DFT results

Q: What does r2SCAN (on a learned potential's structures, which DFT didn't relax again where its forces were small, with any size correction from that potential's own relaxations) give for Ba12Zr9Mo2O36 in P-3m1?
A: The migration barrier for interstitial Cu along the easiest path is 2.30 eV.

Q: What does the study of a defect (r2SCAN, against HSE06's band edges) give for Ca on Dy's site in Dy15H4O15F11 in Cm?
A: The dopant's formation energy in mid-gap is 2.02 eV.

Q: What does DFT-r2SCAN give for Co3Pt4 in R-3m?
A: The density is 16.54 g/cm³, the energy above competing phases is 70 meV/atom, the cohesive energy is 5.35 eV/atom and the states at Fermi level is 0.82 per eV per atom.

Q: What does the study of doping limits (r2SCAN, against HSE06's band edges) give for Cd2SSe2Zn in Cmc2_1, #36?
A: The n-type doping limit below the conduction-band bottom is -0.64 eV and the p-type doping limit above the valence-band top is -0.29 eV.

Task: estimate the DFT-r2SCAN result for CsGaH3 in C2/m, #12.
Answer: formation energy -0.28 eV/atom

Task: estimate the r2SCAN+rVV10 result for BiNaPb2S2Se2 in R-3m, #166.
Answer: volume 26.6 Å³/atom

Task: estimate the DFT-HSE06 result for Ag2HgO4Ti in P2/c, #13.
Answer: net magnetic moment 0.00 μB/atom

Q: What does r2SCAN+U give for CoO24P6Ti4 in R-3, #148 (remark: the magnetic order is undecided)?
A: The largest atomic moment is 2.69 μB, the magnetisation is 0.08 T and the lead of parallel spins over the best other order is 0.0 meV per magnetic atom.

Task: estimate the DFT-HSE06 result for Ga4Ge3O12 in P2/m.
Answer: computed band gap 3.95 eV

Task: estimate the r2SCAN+rVV10 result for As4CaGeNaSn3 in Pm, #6.
Answer: formation energy -0.45 eV/atom

Task: estimate the DFT-r2SCAN result for B8CoCr in P2_12_12, #18.
Answer: density 4.47 g/cm³, energy above competing phases 64 meV/atom, cohesive energy 5.90 eV/atom and states at Fermi level 0.20 per eV per atom

Task: estimate the DFT-r2SCAN result for C2HfNb in P6_3/mmc, #194.
Answer: computed band gap 0.00 eV